Computed values

With PBEsol, we obtain for Cd2LaRh (#63) (same cell size and shape as Mg2LaRh) a DOS within ~0.2 eV of EF of 0.571 states/eV per atom.

With r2SCAN, we obtain for W4Mo3 (R-3m) a DOS within ~0.2 eV of EF of 0.464 states/eV per atom, a polycrystalline shear modulus in the Voigt-Reuss-Hill approximation of 146.9 GPa, a modulus of elasticity (Hill average) of 378.8 GPa, a C11 of 489.1 GPa, a C12 of 196.5 GPa and a C13 of 212.8 GPa.